Computed values

Q: What does r2SCAN+rVV10 give for a full inhibitor layer of butylamine (bound by BuNH2 → C4H11N*) on a-Si₃N₄ slab terminated by NH₂ (4.3 nm⁻²) and NH (4.3 nm⁻²) (surface cell area 1.16 nm², 1.7 molecules nm⁻²) (remark: another form might fill its gaps; one patch of a glass that a learned potential made; sensitive to the site; the slab has a lower form)?
A: The mean length of the N-Si bonds to the surface is 2.02 Å, the mean Bader charge of a molecule's largest adsorbed fragment is 0.00 e and the change in the cell's dipole moment from the uninhibited surface (positive if its positive end points outward) is 0.41 e Å.

Task: estimate the DFT-HSE06 result for Mo-substitutional Zn in freestanding ML 2H-MoS₂ (remark: such sites, shapes and spins missed their lab check).
Answer: net spin moment (charge +1) 1 μB, distance from the Zn atom to its nearest neighbour, S (charge +1) 2.50 Å, Bader charge of the Zn atom (charge +1) 0.97 e, distance from the Zn atom to its nearest neighbour, S (charge 0) 2.48 Å, Bader charge of the Zn atom (charge 0) 0.98 e and distance from the Zn atom to its nearest neighbour, S (charge -1) 2.49 Å